First-principles data

compound & symmetry & method & result \\
\hline
CdIn5O8 & F-43m & phonons alone in r2SCAN, at 300 K & electron λ_mfp (300 K, r2SCAN, any SOC correction applied) 10.0 nm; resistivity due to electron-phonon scattering at room temperature 47.47 uOhm cm \\
Hf2NbSi2 & No. 127 & the Boltzmann equation for a metal (on r2SCAN's electron-phonon coupling, with PBEsol's spin-orbit correction) & electron λ_mfp (300 K, r2SCAN, any SOC correction applied) 12.5 nm; resistivity due to electron-phonon scattering at room temperature 16.48 uOhm cm; 300 K resistivity of 8-nm-wide square nanowires from r2SCAN, corrected for spin-orbit interaction where applicable 41.5 uOhm cm; τ_Drude (300 K, r2SCAN, SOC-corrected where applicable) 22.8 fs; r2SCAN electrical resistivity anisotropy ratio (max/min, including any SOC correction) 1.19; r2SCAN electron-phonon resistivity at room temperature in the lowest-resistivity direction, including any SOC correction 15.62 uOhm cm \\
Sc6GeS3 & No. 11 & phonons alone in r2SCAN, at 300 K & electron λ_mfp (300 K, r2SCAN, any SOC correction applied) 2.3 nm; resistivity due to electron-phonon scattering at room temperature 143.85 uOhm cm \\
RuO3 & No. 182 & phonons alone in r2SCAN, at 300 K & electron λ_mfp (300 K, r2SCAN, any SOC correction applied) 7.1 nm; ρph(300 K) from r2SCAN with any SOC correction 38.64 uOhm cm \\
PaIn & No. 187 & the Boltzmann equation for a metal (on r2SCAN's electron-phonon coupling, with PBEsol's spin-orbit correction) & electron λ_mfp (300 K, r2SCAN, any SOC correction applied) 8.6 nm; resistivity due to electron-phonon scattering at room temperature 10.54 uOhm cm; 300 K resistivity of 8-nm-wide square nanowires from r2SCAN, corrected for spin-orbit interaction where applicable 14.8 uOhm cm; τ_Drude (300 K, r2SCAN, SOC-corrected where applicable) 14.6 fs; r2SCAN electrical resistivity anisotropy ratio (max/min, including any SOC correction) 2.22; r2SCAN electron-phonon resistivity at room temperature in the lowest-resistivity direction, including any SOC correction 8.61 uOhm cm \\
HfTi2N & No. 65 & the Boltzmann equation for a metal (on r2SCAN's electron-phonon coupling, with PBEsol's spin-orbit correction) & electron λ_mfp (300 K, r2SCAN, any SOC correction applied) 8.8 nm; ρph(300 K) from r2SCAN with any SOC correction 21.97 uOhm cm; 300 K resistivity of 8-nm-wide square nanowires from r2SCAN, corrected for spin-orbit interaction where applicable 35.1 uOhm cm; τ_Drude (300 K, r2SCAN, SOC-corrected where applicable) 17.7 fs; maximum-to-minimum directional resistivity ratio 1.70; ρel-ph (T = 300 K, lowest-resistivity direction) 18.42 uOhm cm \\
Ni5BeB2 & No. 140 & phonons alone in r2SCAN, at 300 K & electron λ_mfp (300 K, r2SCAN, any SOC correction applied) 5.7 nm; ρph(300 K) from r2SCAN with any SOC correction 25.97 uOhm cm \\
Sr3Hg2 & P4/mbm & the Boltzmann equation for a metal (on r2SCAN's electron-phonon coupling, with PBEsol's spin-orbit correction) & electron λ_mfp (300 K, r2SCAN, any SOC correction applied) 3.7 nm; ρph(300 K) from r2SCAN with any SOC correction 86.95 uOhm cm; 300 K resistivity of 8-nm-wide square nanowires from r2SCAN, corrected for spin-orbit interaction where applicable 73.5 uOhm cm; τ_Drude (300 K, r2SCAN, SOC-corrected where applicable) 10.2 fs; maximum-to-minimum directional resistivity ratio 1.87; ρel-ph (T = 300 K, lowest-resistivity direction) 59.92 uOhm cm \\
CaNi2Ge2 & No. 139 & phonons alone in r2SCAN, at 300 K & electron λ_mfp (300 K, r2SCAN, any SOC correction applied) 6.1 nm; resistivity due to electron-phonon scattering at room temperature 18.30 uOhm cm \\
Nb3Mo & No. 225 & phonons alone in r2SCAN, at 300 K & electron λ_mfp (300 K, r2SCAN, any SOC correction applied) 4.8 nm; resistivity due to electron-phonon scattering at room temperature 11.73 uOhm cm \\
Hf2AlC MAX phase & - & the Boltzmann equation for a metal (on r2SCAN's electron-phonon coupling, with PBEsol's spin-orbit correction) & electron λ_mfp (300 K, r2SCAN, any SOC correction applied) 11.0 nm; ρph(300 K) from r2SCAN with any SOC correction 16.48 uOhm cm; 300 K resistivity of 8-nm-wide square nanowires from r2SCAN, corrected for spin-orbit interaction where applicable 22.1 uOhm cm; τ_Drude (300 K, r2SCAN, SOC-corrected where applicable) 16.7 fs; r2SCAN electrical resistivity anisotropy ratio (max/min, including any SOC correction) 4.36; r2SCAN electron-phonon resistivity at room temperature in the lowest-resistivity direction, including any SOC correction 12.25 uOhm cm \\
In3Se2 & No. 166 & phonons alone in r2SCAN, at 300 K & electron λ_mfp (300 K, r2SCAN, any SOC correction applied) 7.3 nm; resistivity due to electron-phonon scattering at room temperature 42.52 uOhm cm \\